Simulation summary

formula & space group & case & method & volume in the local-density approximation [Å3/atom] & E_form calculated within the LDA [eV atom⁻¹] \\
\hline
BaBeSi & P63/mmc & compare: mixture & LDA & 22.63 & -0.195 \\
BaAuO2Br & Ama2 & compare: mixture & LDA & 20.69 & -1.397 \\
V2B2C & #166 & compare: mixture & LDA & 7.95 & -0.664 \\
K2Si4S9 & #1 & compare: mixture & LDA & 21.54 & -0.851 \\
RhNbGe & #62 & compare: elements & LDA & 14.83 & -0.677 \\
CuCaAs & #194 & compare: mixture & LDA & 18.54 & -0.870 \\
Sr4Lu6O13 & P21/m & compare: mixture & LDA & 13.54 & -3.618 \\